{"formula": "Cd₃Zn₃S₂Se₄", "sg": "Pm, no. 6", "case": "Hᵢ[0] center, supercell size: 24 atoms", "xc": "r2SCAN+D3(BJ)", "computed largest E_g near the Fermi energy [eV]": 1.344, "computed energy gap between occupied and unoccupied states [eV]": 0.000}
{"formula": "SrLa2SnO6", "sg": "P21/c", "xc": "DFT-PBEsol", "remark": "without LO-TO splitting", "highest phonon wavenumber at q = 0 (without LO–TO splitting) [cm-1]": 583}
{"formula": "MgScRh₄", "sg": "F4̄3m, no. 216", "case": "Hᵢ[0] center, 24-atom supercell, elemental reference states", "xc": "PET-MAD-S 1.6 (machine-learned potential)", "defect formation energy [eV]": 0.0}
{"formula": "TiVGe(101) surface", "sg": "P4/nmm, no. 129", "case": "9.5 Å slab", "xc": "DFT-r2SCAN", "E_vac − E_F [eV]": 3.1}
{"formula": "Ir₂InO₆(112̄0) surface", "sg": "P3̄1m, no. 162", "case": "5.1 Å slab", "xc": "DFT-r2SCAN", "EA [eV]": 5.6}
{"formula": "fergusonite LuNbO4", "sg": "C2/c", "case": "Na substituting for Nb, 1 in 4", "xc": "DFT-HSE06", "lattice constant a [angstrom]": 7.633, "cell length b [angstrom]": 11.05, "unit-cell edge length c [angstrom]": 5.320, "mean dopant–neighbour distance over the 4 closest atoms [angstrom]": 2.225, "volume change per atom [%]": 3.958}
{"formula": "Al₅B₂₀C₂N₂₃", "sg": "P1, no. 1", "case": "mid pair", "xc": "DFT-r2SCAN", "remark": "doubtful: the reference from which the result counts may be unsound", "pairwise interaction energy ΔE_int (positive = repulsive) [eV]": -0.484}
{"formula": "SiO2", "sg": "C2/m", "case": "P substituting for Si (site 1 of 3), 1 in 12", "xc": "AM05", "total spin moment m_s of the cell [μ_B]": 1, "largest single-site spin moment (m_max) [μ_B]": 0.428}
{"formula": "stannite Cu₂ZnGeTe₄", "case": "As(Zn) center, 1 in every 4 substituted", "xc": "DFT-HSE06", "remark": "doubtful: it includes the strain energy of another functional's geometry", "substitution energy [eV]": 2.5}
{"formula": "Ti₃InS₆(112̄0) surface", "sg": "R3̄, no. 148", "case": "5.8 Å slab", "xc": "DFT-HSE06", "remark": "doubtful", "computed energy gap [eV]": 0.4}
{"formula": "SnSiO₃", "sg": "R3̄, no. 148", "case": "Snᵢ[0] center, 30-atom supercell, elemental reference states", "xc": "DFT-PBEsol", "defect formation energy [eV]": 2.2}
{"formula": "Y₆Bi₅Te(010) surface", "sg": "C2/m, no. 12", "case": "6.6 Å slab", "xc": "SevenNet-0 (machine-learned potential)", "surface energy per unit area [J/m²]": 0.8}